Calculated properties

1. t-hafnium dioxide, B_i: HSE (remark: this charge state isn't settled) distance from the B atom to its nearest neighbour, O (charge +3) 1.48 Å, distance from the B atom to its nearest neighbour, O (charge -3) 1.45 Å
2. cubic perovskite strontium titanium oxide, B_i: r²SCAN distance from the B atom to its nearest neighbour, O (charge +3) 1.37 Å
3. ferroelectric LiNbO3 (space group R3c), interstitial B: r²SCAN (remark: this charge state isn't settled) distance from the B atom to its nearest neighbour, O (charge +3) 1.37 Å, distance from the B atom to its nearest neighbour, O (charge +2) 1.37 Å, distance from the B atom to its nearest neighbour, O (charge +1) 1.44 Å, distance from the B atom to its nearest neighbour, O (charge -1) 1.42 Å
4. ferroelectric LiTaO3 (space group R3c), B on O's site: r²SCAN distance from the B atom to its nearest neighbour, O (charge +5) 1.37 Å, displacement of the B atom from the lattice site (charge +5) 1.55 Å, distance from the B atom to its nearest neighbour, O (charge +3) 1.38 Å, displacement of the B atom from the lattice site (charge +3) 1.69 Å
5. anatase titanium(IV) oxide, B_O: HSE distance from the B atom to its nearest neighbour, O (charge +5) 1.37 Å, displacement of the B atom from the lattice site (charge +5) 2.32 Å
6. ordered Hf0.5Zr0.5O2 (space group No. 4), B_O, ordered alloy, 2a site coordinated by 2 Zr, 1 Hf and 1 O at an average distance of 2.21 Å: r²SCAN distance from the B atom to its nearest neighbour, O (charge +2) 1.46 Å, displacement of the B atom from the lattice site (charge +2) 1.37 Å, distance from the B atom to its nearest neighbour, O (charge +1) 1.49 Å, displacement of the B atom from the lattice site (charge +1) 1.27 Å, distance from the B atom to its nearest neighbour, O (charge 0) 1.50 Å, displacement of the B atom from the lattice site (charge 0) 0.97 Å
7. Cu2O (space group Pn-3m), B on Cu's site: HSE distance from the B atom to its nearest neighbour, O (charge +2) 1.35 Å, displacement of the B atom from the lattice site (charge +2) 0.69 Å, distance from the B atom to its nearest neighbour, O (charge +1) 1.39 Å, displacement of the B atom from the lattice site (charge +1) 0.65 Å, distance from the B atom to its nearest neighbour, O (charge 0) 1.36 Å, displacement of the B atom from the lattice site (charge 0) 0.60 Å
8. YAG (yttrium aluminium garnet) (space group No. 230), B_O: r²SCAN (remark: this charge state isn't settled) distance from the B atom to its nearest neighbour, O (charge 0) 1.65 Å, displacement of the B atom from the lattice site (charge 0) 0.67 Å, distance from the B atom to its nearest neighbour, Al (charge -2) 1.93 Å, displacement of the B atom from the lattice site (charge -2) 0.16 Å
9. tetragonal barium titanium oxide (space group No. 99), B_Ti: HSE (remark: the perfect host is probably unstable at 0 K; this charge state isn't settled) distance from the B atom to its nearest neighbour, O (charge +3) 1.42 Å, displacement of the B atom from the lattice site (charge +3) 1.07 Å, distance from the B atom to its nearest neighbour, O (charge +2) 1.43 Å, displacement of the B atom from the lattice site (charge +2) 0.86 Å, distance from the B atom to its nearest neighbour, O (charge -1) 1.37 Å, displacement of the B atom from the lattice site (charge -1) 0.96 Å
10. B-tantalum(V) oxide (space group No. 15), B_Ta: r²SCAN (remark: this charge state isn't settled) distance from the B atom to its nearest neighbour, O (charge +1) 1.44 Å, displacement of the B atom from the lattice site (charge +1) 0.95 Å, distance from the B atom to its nearest neighbour, O (charge -2) 1.35 Å, displacement of the B atom from the lattice site (charge -2) 1.12 Å
11. t-zirconium oxide, B_Zr: DD-RSH-CAM distance from the B atom to its nearest neighbour, O (charge +3) 1.37 Å, displacement of the B atom from the lattice site (charge +3) 1.26 Å, distance from the B atom to its nearest neighbour, O (charge -1) 1.34 Å, displacement of the B atom from the lattice site (charge -1) 1.39 Å
12. magnesium monoxide, B_Mg: r²SCAN distance from the B atom to its nearest neighbour, O (charge 0) 1.54 Å, displacement of the B atom from the lattice site (charge 0) 0.69 Å, distance from the B atom to its nearest neighbour, O (charge -1) 1.38 Å, displacement of the B atom from the lattice site (charge -1) 0.64 Å
13. sinoite (disilicon dinitride oxide), B_N: HSE distance from the B atom to its nearest neighbour, O (charge +4) 1.36 Å, displacement of the B atom from the lattice site (charge +4) 1.70 Å, distance from the B atom to its nearest neighbour, N (charge +2) 1.45 Å, displacement of the B atom from the lattice site (charge +2) 0.53 Å, distance from the B atom to its nearest neighbour, Si (charge 0) 1.90 Å, displacement of the B atom from the lattice site (charge 0) 0.17 Å